r²SCAN run on Fe6GaGe in Amm2 (remark: doubtful: it includes the strain energy of another functional's geometry) finished: energy of mixing from Fe3Ge and Fe3Ga in the P63/mmc structure = -2.849 meV/atom